Calculated properties

[PBEsol] Ti3Co2Cu [P4/mmm], -1.5% biaxial strain in the (001) plane (remark: without LO-TO splitting): highest zone-center phonon = 275 cm⁻¹